DFT results

bare W(110) surface, surface W atom (bonded to H and 10 W, and to C of the adsorbate; level with the adsorbate-free surface's top heavy atom) beside intact adsorbed Hf(NEtMe)4, adsorbate coverage of 0.67 per nm² by RPBE ΔSCF on r²SCAN+rVV10 geometries (remark: its lab check passed, but had no case like this) => W 4f7/2 binding energy (referenced to the Fermi level, calibrated to one measured line) 31.17 eV, W 4f7/2 binding energy shift relative to the substrate peak -0.22 eV